First-principles data

Q: What does DFT-PBEsol give for the band of the Si-O stretch of OH bonded to Si (mixed with the Si-O stretch of O bonded to Ru and Si; the higher in wavenumber of 2 such; one mode per cell) at the reacting site after the step O-H* + O-Ru(EtCp)* → (O)2Ru* + EtCpH (earlier: Ru(EtCp)(dmpd) binds at O-H and loses dmpd as Hdmpd; dmpd = 2,4-dimethylpentadienyl) on amorphous SiO2 surface carrying 4.1 × 10¹⁴ OH/cm² (1.5 nm² surface cell) (remark: one small patch, and a learned potential made the glass; the product may have lower forms)?
A: The d_avg of the bonds involved in the stretching mode is 1.618 Å.